Computed values

With harmonic transition-state theory on RPBE//rev-vdW-DF2, we obtain for the elementary step CH₃CNC* + O* → CH₂CNC* + OH* on Ru(0001) a log10 of the forward rate constant in s⁻¹ (200 °C, per site at unit coverages) of -2.0, a log10 of the forward rate constant in s⁻¹ (300 °C, per site at unit coverages) of 0.5, a log10 of the forward rate constant in s⁻¹ (400 °C, per site at unit coverages) of 2.3 and a log10 of the backward rate constant in s⁻¹ (300 °C, per site at unit coverages) of 5.3.
With harmonic transition-state theory on rev-vdW-DF2, we obtain for the elementary step Mo(CH₂CHCH₂)₄* + H* → Mo(CH₂CHCH₂)₃* + CH₃CHCH₂* on Mo(110) (remark: this method missed its lab check on barriers; a lower path, on which other bonds change too, may exist; only an estimate, as no saddle converged; further bonds break past the saddle) a log10 of the forward rate constant in s⁻¹ (200 °C, per site at unit coverages) of -3.5, a log10 of the forward rate constant in s⁻¹ (300 °C, per site at unit coverages) of -0.4, a log10 of the forward rate constant in s⁻¹ (400 °C, per site at unit coverages) of 1.8 and a log10 of the backward rate constant in s⁻¹ (300 °C, per site at unit coverages) of -32.5.